| formula | symmetry | method | result |
|---|---|---|---|
| Na2CuPuCl8 | P-1 | r²SCAN+rVV10 | valence-band density-of-states effective mass 5.9 m_e; valence band effective density of states N$_v$ at 300 K 3.6e+20 cm^-3; spacing between the uppermost valence band and the next one of like spin 0.11 eV; energy separation between the spin-up and spin-down valence-band maxima 0.04 eV |
| Mg$_2$SnVO$_6$ | P1 | r²SCAN+U | per-atom electron population of the occupied Sn(5s) states 0.6; occupied Sn 5s band center relative to the valence band maximum -7.60 eV; per-atom electron population of the occupied Sn(5p) states 0.9; occupied Sn 5p band center relative to the valence band maximum -5.14 eV; per-atom electron population of the occupied V(3d) states 2.9; occupied V 3d band center relative to the valence band maximum -3.43 eV |